First-principles data

Q: What does r²SCAN+rVV10 give for tetragonal BaRhGa (P4/nmm)?
A: The colour CIELAB (L*) is 74, the colour CIELAB (a*) is 2, the colour CIELAB (b*) is -6 and the colour CIELAB (C*) is 6.